r2SCAN gives a Cl interstitial in cubic La$_2$O$_3$ [Ia-3, #206] (remark: this charge state isn't settled) a nearest-neighbour distance d$_{NN}$ of Cl (neighbour: O), charge +2 of 1.74 Å.